Simulation summary

formula	system	theory	remark	longitudinal sound speed along c at open circuit [km/s]
wurtzite-type ZnS with magnesium substituted on 16.7% of the cation sites	zero external stress, random alloy modelled by one Zn$_{40}$Mg$_{8}$S$_{48}$ SQS	r2SCAN meta-GGA	not checked against measurements	6.08
wurtzite-type Zn$_{0.67}$Mg$_{0.33}$O with beryllium substituted on 4.17% of the cation sites	zero external stress, random alloy modelled by one Zn$_{30}$Mg$_{16}$Be$_{2}$O$_{48}$ SQS	DFT-LDA	not checked against measurements	7.00
wurtzite ZnO with Na on 16.7% of the cation sites and B on 16.7% of the cation sites	stress-free, one quasi-random Zn32Na8B8O48 cell	DFT-LDA	not checked against measurements	5.73
wurtzite ZnO alloyed with Na and Y at 16.7% and 16.7% of the cation sites, respectively	zero external stress, random alloy modelled by one Zn$_{32}$Na$_{8}$Y$_{8}$O$_{48}$ SQS	DFT-LDA	not checked against measurements	5.56
wurtzite GaN alloyed with Ca and Sn at 4.17% and 4.17% of the cation sites, respectively	zero external stress, random alloy modelled by one Ga$_{44}$Ca$_{2}$Sn$_{2}$N$_{48}$ SQS	HSE06 hybrid DFT	not checked against measurements	7.83
wurtzite ZnO with Ga on 12.5% of the cation sites and compensating vacancies on 6.25% of the cation sites	stress-free, one quasi-random Zn39Ga6O48 cell	r2SCAN+rVV10	not checked against measurements	5.96
wurtzite-type GaN with neodymium substituted on 33.3% of the cation sites	zero external stress, random alloy modelled by one Ga$_{32}$Nd$_{16}$N$_{48}$ SQS	r2SCAN meta-GGA	not checked against measurements	5.98